Computed values

[r2SCAN+rVV10] monolayer GeS on Co(10-10) (remark: the sheet didn't stay whole): unrelaxed separation energy per unit area = 2.782 J m-2, interfacial separation d_int = 1.609 Å, WF of the contact = 4.857 eV, E_vac(with sheet) − E_vac(without sheet) = -0.722 eV
[r2SCAN+rVV10] Cr(110)–Mg-terminated KMgF3(001) (cubic perovskite type) interface: equilibrium interface separation deq = 2.40 Å
[r2SCAN meta-GGA] 6H-SiC(0001) with an YZn12 overlayer: interfacial energy γ = 1.96 J m-2
[r2SCAN meta-GGA] crystalline Nb3HfC4 on amorphous HfO2 with 4.5 O/nm² between them (remark: a learned potential made the glass; this method failed its lab check): Φm,eff = 3.874 eV
[r2SCAN+rVV10] TiAl(101)–MgF2(110) (rutile type) interface (remark: this method failed a lab check: a work of adhesion's change between two substrates): work of separation = 0.74 J m-2, W_adh (upper limit 2 × metal surface energy) = 0.74 J m-2, contact angle = 130 deg
[r2SCAN with HSE06 band edges] Ti3Hf on amorphous SiO2 (remark: a learned potential made the glass; doubtful): p-SBH = 5.545 eV
[a dielectric-dependent hybrid+SOC] β-Ga2O3/β-Al0.75Ga1.25O3 on β-Al0.25Ga1.75O3(001) (remark: this method failed a lab check: barrier for holes): valence band lineup (β-Ga2O3 measured from β-Al0.75Ga1.25O3) = 0.056 eV
[r2SCAN+rVV10] TiIr3(100) deposited on orthorhombic SrZrO3(101): minimum distance across the interface d_min = 1.98 Å, interface dipole potential = 2.22 eV
[HSE06+SOC] GaAs0.4375Sb0.5625/Al0.25Ga0.75As0.3125Sb0.6875 on InP(001): conduction band lineup (Al0.25Ga0.75As0.3125Sb0.6875 measured from GaAs0.4375Sb0.5625) = 0.333 eV, valence band lineup (GaAs0.4375Sb0.5625 measured from Al0.25Ga0.75As0.3125Sb0.6875) = -0.025 eV, calculated bandgap of GaAs0.4375Sb0.5625 = 0.693 eV, calculated bandgap of Al0.25Ga0.75As0.3125Sb0.6875 = 1.001 eV
[r2SCAN+rVV10] ZnSnAs2(110) deposited on orthorhombic BaTiO3(010): work of separation = 1.04 J m-2, minimum distance across the interface d_min = 2.04 Å, interface dipole potential = 1.29 eV
[r2SCAN+rVV10] Rh(111)–TaN(10−10) (tungsten carbide structure) interface (remark: this method failed its lab check): work of separation = 2.89 J m-2, W_adh (upper limit 2 × metal surface energy) = 2.89 J m-2, contact angle = 85 deg
[r2SCAN+rVV10 with dielectric-dependent hybrid r2SCAN band edges] AlInAs2(100) [zincblende (110)]/InGaP2(112) [zincblende (110)], coincidence cell 4 (remark: not checked against measurements): valence band lineup (AlInAs2 measured from InGaP2) = 0.26 eV, conduction band lineup (AlInAs2 measured from InGaP2) = -0.04 eV
[r2SCAN+rVV10] NiAl(110)–Y-terminated YB2(11−21) (aluminium diboride type) interface: work of separation = 1.61 J m-2, W_adh (upper limit 2 × metal surface energy) = 1.61 J m-2, contact angle = 101 deg, equilibrium interface separation deq = 2.37 Å
[r2SCAN meta-GGA] ZnO(10-10) with a MoNi4 overlayer: interfacial energy γ = 2.12 J m-2
[r2SCAN+rVV10] Au(111)–Ta-terminated Ta2N(10−11) (ε-Fe2N type) interface: work of separation = 4.14 J m-2, W_adh (upper limit 2 × metal surface energy) = 2.45 J m-2, contact angle = 0 deg, equilibrium interface separation deq = 1.67 Å
[r2SCAN+rVV10] WC(10-10) deposited on Y2SiO5(10-1): minimum distance across the interface d_min = 1.48 Å, interface dipole potential = 1.54 eV